Computed values

Task: estimate the HSE06 result for the Rh_Al defect in alpha-Al2O3 (net spin 1 μB at charge -1 and 2 μB at charge -2).
Answer: mass-weighted displacement ΔQ between the charge states (-1/-2) 1.95 amu^½ Å and largest displacement of an atom between the charge states (-1/-2) 0.15 Å

Task: estimate the HISS result for Ag on Ti's site in rutile TiO2 [P42/mnm] (net spin 0 μB at charge +1 and 1 μB at charge 0) (remark: the same atoms are lower as another defect; depends on the cell's size).
Answer: mass-weighted displacement ΔQ between the charge states (+1/0) 1.36 amu^½ Å and largest displacement of an atom between the charge states (+1/0) 0.13 Å

Q: What does HSE06 give for the Fe_C defect in cubic diamond (C) (net spin 0 μB at charge 0 and 1 μB at charge -1)?
A: The mass-weighted displacement ΔQ between the charge states (0/-1) is 0.86 amu^½ Å and the largest displacement of an atom between the charge states (0/-1) is 0.11 Å.

Task: estimate the HISS result for the Rh_i defect in wurtzite GaN [P6_3mc] (net spin 1 μB at charge +2 and 2 μB at charge +1).
Answer: mass-weighted displacement ΔQ between the charge states (+2/+1) 2.51 amu^½ Å and largest displacement of an atom between the charge states (+2/+1) 0.14 Å

Task: estimate the HSE06 result for the O_i defect in c-In2O3 (net spin 1 μB at charge +1 and 0 μB at charge 0).
Answer: mass-weighted displacement ΔQ between the charge states (+1/0) 2.94 amu^½ Å and largest displacement of an atom between the charge states (+1/0) 0.27 Å

Q: What does DD-r2SCAN give for the Au_Si-Sb_Si associate in Si-I (net spin 2 μB at charge 0 and 1 μB at charge -1) (remark: the spin is unsure)?
A: The mass-weighted displacement ΔQ between the charge states (0/-1) is 2.70 amu^½ Å and the largest displacement of an atom between the charge states (0/-1) is 0.14 Å.

Q: What does HISS give for Sn on Hf's site next to a vacancy of O in monoclinic HfO2 [P21/c] (on the O site with 3 Hf neighbours at a mean 2.08 Å, net spin 1 μB at charge +1 and 0 μB at charge 0) (remark: one charge is never the lowest (negative U))?
A: The mass-weighted displacement ΔQ between the charge states (+1/0) is 4.68 amu^½ Å and the largest displacement of an atom between the charge states (+1/0) is 0.37 Å.

Task: estimate the DD-r2SCAN result for Ni on Si's site in zinc-blende SiGe [F-43m] (an ordered alloy, net spin 2 μB at charge 0 and 1 μB at charge -1) (remark: the same atoms are lower as another defect; the spin is unsure).
Answer: mass-weighted displacement ΔQ between the charge states (0/-1) 2.82 amu^½ Å and largest displacement of an atom between the charge states (0/-1) 0.19 Å